1. NiCuAl2 [P4/mmm]: DFT-LDA (remark: doubtful: it includes the strain energy of another functional's geometry) enthalpy of formation -0.48 eV per atom